Compound	Case	Theory	Remark	Ir 4f7/2 binding energy (referenced to the Fermi level, calibrated to one measured line) [eV]	Ir 4f7/2 core-level shift with respect to the substrate line [eV]	Ir 4f7/2 XPS shift due to initial-state effects, measured from the substrate's own peak [eV]	Screening component of the substrate-referenced iridium 4f7/2 binding-energy shift [eV]
adsorbate-free Ir (111) facet	surface Ir atom (bonded to 9 Ir, and to N of the adsorbate; 0.1 Å above the adsorbate-free surface's top heavy atom) beside the adsorbed product of the step NMe2* → MeN=CH2* + H* (earlier: NMe2 is adsorbed alone), coverage 0.98 per nm²	r2SCAN ΔSCF on r2SCAN+rVV10 geometries	its lab check passed, but had no case like this; the product may have lower forms	60.69	-0.12	-0.22	0.10